Computed values

- Cr4Al11 (space group P-1), +2.4% uniaxial strain along [100]: r2SCAN net spin moment 0.33 Bohr magnetons per atom
- TiFe2In (space group P4/mmm), moments aligned ↑↑↓↓: WC net spin moment 0.00 Bohr magnetons per atom
- BiCrCl6 (space group C2), up-up-down spin configuration: HISS net spin moment 0.12 Bohr magnetons per atom
- Co5Si (space group Cmmm), ferromagnetic (100) planes stacked antiferromagnetically: PBEsol net spin moment 0.00 Bohr magnetons per atom
- Mg2V3O8 (space group C2/m), +3% biaxial strain in the (001) plane: HSE06 net spin moment 0.08 Bohr magnetons per atom
- SrCu3Sn4O12 (space group Im-3): r2SCAN net spin moment 0.15 Bohr magnetons per atom
- UGeSe (space group I4/mmm), ε_[001] = +1.5%, uniaxial: PBEsol+SOC (remark: doubtful) net spin moment 0.45 Bohr magnetons per atom
- NpTe2 (space group P4/nmm): PBEsol net spin moment 1.32 Bohr magnetons per atom
- infinite-layer LaNiO2, under an applied pressure of 15 GPa: PBEsol net spin moment 0.02 Bohr magnetons per atom
- Cu2MoCl6 (space group R3): vdW-DF2 net spin moment 0.22 Bohr magnetons per atom
- Ba2Mg4CoPt (space group Pm): HSE06 net spin moment 0.21 Bohr magnetons per atom
- Cr3NbHf2N6 (space group P3m1): HSE03 net spin moment 0.66 Bohr magnetons per atom
- Ba3Sc2Cr2As2O5 (space group I4/mmm), -1% biaxial strain in the (100) plane: r2SCAN net spin moment 0.00 Bohr magnetons per atom
- V2Si2O7 (space group Fd-3m): r2SCAN net spin moment 0.36 Bohr magnetons per atom
- RuCo3GeSi3 (space group R3), under biaxial strain of -3% in the (0001) plane: PBEsol net spin moment 0.10 Bohr magnetons per atom
- MnOF (space group P41212): PBEsol (remark: not the ground state) net spin moment 1.33 Bohr magnetons per atom
- Ce2GeBr2 (space group P-3m1): HSE06+D3(BJ) net spin moment 0.40 Bohr magnetons per atom
- KRuO3 (space group P21/c), under biaxial strain of -0.5% in the (001) plane: optPBE-vdW net spin moment 0.20 Bohr magnetons per atom
- Y2PdMn3Ga4 (space group P-4m2): AM05 net spin moment 1.01 Bohr magnetons per atom
- BaLaFeNbO6 (space group I-4): PBEsol net spin moment 0.40 Bohr magnetons per atom
- MnIrCoAl (space group P4/nmm), ε_[001] = +0.8%, uniaxial: HSE06 net spin moment 1.30 Bohr magnetons per atom
- RbCr5S8 (space group C2/m): AM05 net spin moment 1.07 Bohr magnetons per atom
- RbPrSe2 (space group R-3m), under an applied pressure of 0.5 GPa: PBEsol net spin moment 0.50 Bohr magnetons per atom
- CrGaSe3 (space group P21/m), ferromagnetic (010) planes stacked antiferromagnetically: rev-vdW-DF2 net spin moment 0.00 Bohr magnetons per atom